Computed values

LDA predicts that the (100) face of calcium silver gallium sulfide CaAg$_{2}$GaS$_{4}$ [I$\bar{4}$2m, #121] (slab thickness = 6.8 Å) has a density of states N(E) averaged over approximately E$_{F}$ ± 0.2 eV of 0.602 states/eV per atom.
r²SCAN gives the (100) intermetallic La$_{2}$Pd$_{2}$Sn surface [P4/mbm, #127] (slab thickness = 7.8 Å) a density of states N(E) averaged over approximately E$_{F}$ ± 0.2 eV of 0.578 states/eV per atom.
vdW-DF3-opt2 predicts that the (0001) intermetallic MoPt$_{3}$Pd$_{3}$ surface [P6$_{3}$/m, #176] (slab thickness = 4.5 Å) has a density of states N(E) averaged over approximately E$_{F}$ ± 0.2 eV of 1.241 states/eV per atom.
HSE predicts that the (100) face of barium tin germanide BaSn$_{2}$Ge$_{2}$ [I4/mmm, #139] (slab thickness = 7.4 Å) (remark: doubtful) has a density of states N(E) averaged over approximately E$_{F}$ ± 0.2 eV of 0.417 states/eV per atom.
LDA predicts that intermetallic SrIrCuZn [R3m, #160] has a density of states N(E) averaged over approximately E$_{F}$ ± 0.2 eV of 0.450 states/eV per atom and a Fermi-surface average of v$_{F}$ of 4.768 10⁵ m/s.
HSE predicts that the (101) surface of Ta4NiP [P4/mcc] (3.8 Å film) has a density of states N(E) averaged over approximately E$_{F}$ ± 0.2 eV of 0.534 states/eV per atom.
GGA-PBEsol gives a (010) slab of copper antimonide Cu$_{5}$Sb (thickness ≈ 8 Å, Bi substituted for the outermost Sb) (remark: doubtful) a density of states N(E) averaged over approximately E$_{F}$ ± 0.2 eV of 0.245 states/eV per atom.
r2SCAN+SOC predicts that ScZrN2 [P4/mmm] has a density of states N(E) averaged over approximately E$_{F}$ ± 0.2 eV of 0.220 states/eV per atom and a Fermi-surface average of v$_{F}$ of 8.970 10⁵ m/s.
GGA-PBEsol predicts that Zr$_{3}$NbC$_{2}$N$_{2}$ [P$\bar{6}$m2, #187] has a density of states N(E) averaged over approximately E$_{F}$ ± 0.2 eV of 0.365 states/eV per atom, a G$_{VRH}$ of 160.4 GPa, a Young's modulus (Voigt–Reuss–Hill average) of 400.4 GPa, an elastic stiffness constant C$_{11}$ of 494.6 GPa, an elastic stiffness constant C$_{12}$ of 152.8 GPa and an elastic stiffness constant C$_{13}$ of 138.8 GPa.
HSE predicts that a (100) slab of intermetallic Y$_{2}$Pd$_{2}$In (thickness ≈ 8 Å, Cu substituted for the outermost Pd) has a density of states N(E) averaged over approximately E$_{F}$ ± 0.2 eV of 0.564 states/eV per atom.
HISS gives the (010) Bi$_{3}$AsSe$_{2}$ surface [C2/c, #15] (slab thickness = 13.8 Å) a density of states N(E) averaged over approximately E$_{F}$ ± 0.2 eV of 0.361 states/eV per atom.
TASK gives a 2D form of β-TcCl$_{3}$ (1 monolayer) a density of states N(E) averaged over approximately E$_{F}$ ± 0.2 eV of 0.786 states/eV per atom.